According to r2SCAN ΔSCF on r2SCAN+rVV10 geometries, a C atom (bonded to H, C and N; one of 2 alike) of intact adsorbed 1,3-dimethylimidazol-2-ylidene on a-SiO₂ (4.1 OH/nm²) (coverage 0.69 per nm²) (remark: its lab check passed, but had no case like this; one small patch, and a learned potential made the glass; the surface is metastable, as it has a lower form; at best metastable, as a reacted form is lower) has a C 1s binding energy (referenced to the vacuum level of the adsorbate-free surface, calibrated to one measured line) of 292.09 eV.

At the PBEsol ΔSCF on r2SCAN+rVV10 geometries level, a C atom (bonded to H and 2 C, and to 3 Mo of the surface) of intact adsorbed CoCp2 on bare Mo(110) (coverage 0.89 per nm²) (remark: its lab check passed, but had no case like this; partly dissociated, with a bond stretched by over 18%) shows a C 1s BE (vs. EF, one-point calibration to experiment) of 284.56 eV.

At the r2SCAN ΔSCF on r2SCAN+rVV10 geometries level, a C atom (bonded to H and 2 C, and to Ru of the surface; one of 4 alike) of intact adsorbed benzotriazole on clean Ru(0001) surface (coverage 0.99 per nm²) (remark: its lab check passed, but had no case like this) shows a C 1s BE (vs. EF, one-point calibration to experiment) of 284.27 eV.

According to PBEsol ΔSCF on r2SCAN+rVV10 geometries, a C atom (bonded to H and 2 C, and to Ir of the surface; C-C 1.49 to 1.54 Å, C-surface Ir 2.10 Å) of intact adsorbed pyrrole on Ir(111), with a quarter layer of O in fcc hollows (2×2) (coverage 0.98 per nm²) (remark: its lab check passed, but had no case like this; a bond of the surface opens) has a C 1s BE (vs. EF, one-point calibration to experiment) of 283.81 eV.

At the r2SCAN ΔSCF on r2SCAN+rVV10 geometries level, a C atom (bonded to 3 H and C; one of 3 alike) of intact adsorbed tBuCOOH on hydroxylated monoclinic HfO₂ (1̄11) facet with 2.3 terminal OH and 2.3 μ-OH groups per nm² (coverage 0.76 per nm²) (remark: its lab check passed, but had no case like this; at best metastable, as a reacted form is lower) shows a C 1s binding energy (referenced to the vacuum level of the adsorbate-free surface, calibrated to one measured line) of 289.93 eV.

According to PBEsol ΔSCF on r2SCAN+rVV10 geometries, a C atom (bonded to H and 2 C, and to Si of the surface) of intact adsorbed RuCp2 on bare Si(100), with buckled dimers (p(2×2)) (coverage 0.85 per nm²) (remark: its lab check passed, but had no case like this; partly dissociated, with a bond stretched by over 18%) has a C 1s binding energy (referenced to the vacuum level of the adsorbate-free surface, calibrated to one measured line) of 289.28 eV.

According to PBEsol ΔSCF on r2SCAN+rVV10 geometries, a C atom (in CH3; bonded to 3 H, and to Si of the surface; one of 2 alike) of reacted AlMe3 (split into CH3Al (on Co and Si) and 2 × CH3 (on Si)) on (111)-oriented CoSi₂ with a bare surface ending in the atomic planes Si, Co, Si (coverage 0.91 per nm²) (remark: its lab check passed, but had no case like this; other products may be lower) has a C 1s BE (vs. EF, one-point calibration to experiment) of 283.45 eV.